DFT results

| formula | symmetry | system | functional | remark | result |
|---|---|---|---|---|---|
| HgPb$_{2}$Br$_{4}$ | C2/m | (110) face, 8.4-Å-thick slab | PBEsol | - | electron affinity χ 3.45 eV |
| Ga$_{3}$B$_{5}$N$_{4}$As$_{4}$ | Cm | neutral antisite arsenic on the gallium sublattice (next to 1 N), pure-element reservoirs, 32-atom supercell | HSE06 | doubtful: it includes the strain energy of another functional's geometry | defect formation energy 0.75 eV |
| BaCu$_{4}$P$_{2}$ | C2/m | selenium incorporated on the phosphorus sublattice, on 1 of 10 sublattice sites | PBEsol | - | average DOS within approximately ±0.4 eV of the Fermi level 0.345 states/eV per atom |
| Cd2SSe | I41/amd | neutral Cd interstitial, 32-atom cell | HSE06 | - | theoretical widest band gap in the vicinity of the Fermi level 0.643 eV; theoretical energy separation between the highest filled and lowest empty states 0.000 eV |
| Pd$_{2}$AuSn$_{4}$ | R-3m | (10-11) face, 7.5-Å-thick slab | PBEsol | - | specific surface energy 0.76 J/m^2 |
| CsVMo$_{2}$O$_{8}$ | P-3 | niobium incorporated on the molybdenum sublattice, on 1 of 6 sublattice sites | PBEsol | - | substitution energy -1.74 eV |
| Sc$_{2}$BiO$_{2}$ | I4/mmm | - | PBEsol | - | bulk modulus B 84 GPa |
| WAlO$_{4}$ | Cmmm | (010) face, 13.3-Å-thick slab | PBEsol | - | average DOS within approximately ±0.2 eV of the Fermi level 0.356 states/eV per atom |
| TiNb | - | thin (110)-oriented layer, roughly 14 Å in thickness, outermost Nb sites occupied by Ta | HSE06 | - | average DOS within approximately ±0.2 eV of the Fermi level 1.333 states/eV per atom |
| BaCuCrTe3 | P21/m | (010) surface, 6.3 Å film | HISS | doubtful: the k-points may have missed a band edge, or a crossing of bands | electron affinity χ 3.90 eV |
| La$_{2}$AuGe | - | thin (110)-oriented layer, approximately 10 Å thick, indexed in the ordered unit cell, with Ce on the outermost La sites | r²SCAN | doubtful | vacuum work function 2.86 eV |
| HfSnSSe3 | P3m1 | neutral S-on-Se antisite (site 1 of 6), 36-atom cell, from the pure elements | rev-vdW-DF2 | doubtful: it includes the strain energy of another functional's geometry | defect formation energy -0.32 eV |
| Ba$_{2}$ZnSeO$_{6}$ | Fm-3m | - | HSE06 | - | atomic volume 12.6 Å³ per atom |
| In5AlN4As2 | P3m1 | Pb substituting for In (site 1 of 5), 1 in 15 | HSE06 | - | average DOS within approximately ±0.4 eV of the Fermi level 0.109 states/eV per atom |
| Sc6As4TeS | C2/m | - | PET-MAD-S 1.6 (machine-learned potential) | - | heat of formation -1.66 eV/atom |
| Ge$_{2}$SbSe$_{3}$ | P-1 | arsenic incorporated on the germanium sublattice (3-fold site), on 1 of 12 sublattice sites | TM | - | average DOS within approximately ±0.4 eV of the Fermi level 0.208 states/eV per atom |